1. dissociation of WF4(NH2) into WF3(NH2) and F in the gas phase: r2SCAN-D4//ωB97X-D3(BJ) (remark: not checked against measurements) dissociation energy at 0 K 5.53 eV
2. otherwise hydrogen-terminated Ge(110) surface, band of the bend of GeH bonded to three Ge (2 modes per cell) at the reacting site before the step AsH3(g) → AsH2* + H* (at two bonded surface atoms (bare Ge and bare Ge)), simulation cell of 1.4 nm²: r2SCAN+rVV10 intensity-weighted ⟨ν̃_harm⟩ 578 cm⁻¹, ω_harm (D in place of H) 412 cm⁻¹
3. elementary step AlClF2* → AlClF* + F* at the Al/Ni-terminated (110) surface of NiAl: harmonic transition-state theory on r2SCAN+rVV10//rev-vdW-DF2 (remark: the same calculation in rev-vdW-DF2 missed its lab check on barriers) log10 of the rate constant of the forward reaction in s⁻¹ at 200 °C 3.6, log10 of the rate constant of the forward reaction in s⁻¹ at 300 °C 5.3, log10 of the rate constant of the forward reaction in s⁻¹ at 400 °C 6.5, common logarithm of the rate constant of the back reaction in s⁻¹ per site, at 300 °C and unit coverages 11.1, log10 of the reaction probability per gas-surface collision at 300 °C 0.0
4. [Ni(HO2)(H2O)5]⁺ in aqueous solution, octahedral, triplet, ligand bound by 1 O, protonated at O; ligand, in any protonation state: peroxide: B3LYP-D4/C-PCM with no outer waters maximum harmonic vibrational wavenumber 3828 cm⁻¹
5. Ga-Zn-O in the amorphous phase (Ga:Zn at. ratio 1:1), Zn atom (bonded to 5 O; 3.78 Å from the defect) at interstitial H (charge -1; as H on metal; nearest metals Zn at 1.7 Å, Zn at 1.9 Å, Ga at 2.4 Å, Ga at 3.2 Å and Zn at 3.3 Å): HSE06 on r2SCAN geometries (remark: such values missed their lab check; a learned potential made the glass; usually not the lowest form at this charge; the sign means little, as η is near 1) C_Q (e²qQ/h) of ⁶⁷Zn -15.5 MHz
6. GaN (space group P6_3mc, no. 186), interstitial Mg at the threading screw (c-type) dislocation, b = [0001], line direction [0001], lowest-energy core found, one defect every 10.4 Å along the line: HSE06 on r2SCAN geometries (remark: not checked against measurements) stable q (core site, EF − EV = Eg/2) 0.00 e, equilibrium charge state q in the bulk for EF = E_VBM + Eg/2 2 e, ε(+2/0) − E_VBM,bulk at the core 1.52 eV, ε(0/-2) − E_VBM,bulk at the core 2.84 eV
7. HfO2 (space group Pca2_1, no. 29), nitrogen in an interstitial position (N_{i}), μi = μi(pure element) for every species: HSE06 (remark: a lower state may be missing; not checked against measurements) defect formation energy with EF halfway between the VBM and CBM 4.52 eV, equilibrium charge state for a mid-gap Fermi level -1 e, energy of formation for net charge +3 with the electron chemical potential at the VBM -0.24 eV, energy of formation for net charge +2 with the electron chemical potential at the VBM 1.20 eV, energy of formation for net charge +1 with the electron chemical potential at the VBM 2.65 eV, energy of formation for net charge 0 with the electron chemical potential at the VBM 4.87 eV
8. α-cristobalite SiO2(101) with 4.9 single Si-OH groups per nm², reaction O-HfI3* + H2O → O-HfI2(OH)* + HI (co-reactant's ligand exchange; following O-H* + HfI4 → O-HfI3* + HI; the grafted Hf is bonded to one O and one OH of the surface), surface supercell of 1.63 nm²: rev-vdW-DF2//r2SCAN+rVV10 (remark: not checked against measurements) pre-reaction adsorption energy, negative when bound -1.04 eV, reaction energy ΔE, separated reactants → separated products 0.03 eV, reaction energy to the adsorbed product state, referenced to the separated reactants, before desorption -0.31 eV, energy of desorption of the gaseous product 0.34 eV
9. Sc at the Σ3 [1-10] symmetric tilt grain boundary with (111) boundary plane in bcc Mo, on Mo sites, solute coverage 5.82 atoms/nm²: PBEsol + Landauer transport (remark: the same calculation in r2SCAN missed its lab check on pure metals' clean boundaries; may not be converged) excess specific resistance relative to the clean boundary 0.543 fΩ m², RA product 1.32 fΩ m², average reflection probability R 62.2 %, ballistic Landauer conductance per unit area 0.4725 ×10¹⁵ S/m²
10. bare Cu(111), SiH3(NSi2H6) adsorbed, 0.88 nm² cell, gas at 10 Pa: transition-state theory on optB88-vdW//r2SCAN+rVV10 (remark: not checked against measurements) log10(equilibrium coverage) of the molecularly adsorbed species at 250 °C, as a fraction of sites and with reactions neglected -11.4
11. supported cluster of 5 platinum atoms on bare β-Mo2N(001), unreacted with the surface: PBEsol (remark: the same calculation in r2SCAN+rVV10 missed its lab check) energy of the heaped or upright form less the flat-lying form 1.27 eV
12. Ga-Zn-O in the amorphous phase (Ga:Zn at. ratio 2:1), O atom (bonded to 1 Ga and 2 Zn at 1.81 to 1.94 Å), quenched structure 1, no defects: LAK on r2SCAN geometries (remark: such values missed their lab check; a learned potential made the glass) ¹⁷O quadrupolar coupling constant C_Q 4.75 MHz